Simulation summary

Crystal; Space group; Functional; Computed E_gap [eV]
monoclinic KMgH6B; Cm, No. 8; hybrid DFT (HSE06); 2.90